{"compound": "Ag2CaF8", "space_group": "I422", "method": "r2SCAN meta-GGA", "C11 [GPa]": 49.9, "C12 [GPa]": 33.3, "C13 [GPa]": 28.0, "C33 [GPa]": 77.2, "C44 [GPa]": 20.0, "C66 [GPa]": 24.6}